First-principles data

DFT-PBEsol gives a neutral La vacancy in LaYCuO4 [I4mm] (35-atom cell) a density of states within about 0.4 eV of the Fermi energy of 0.486 states/eV per atom.